Simulation summary

When Cl-precovered Ir(111) (7.8 Cl per nm²) with adsorbed CH3CH2O (supercell area of 1.03 nm²) is calculated with rev-vdW-DF2 (remark: the layer rearranges into a higher form than its reference, and a lower one may exist; the search may have missed a lower arrangement of the layer), the nearest surface Ir distance from adsorbate O is 1.93 Å, the maximum C-H bond length within the adsorbate is 1.11 Å, the length of the C–C bond in the adsorbed state is 1.52 Å and the C–O bond length in the adsorbate is 1.42 Å.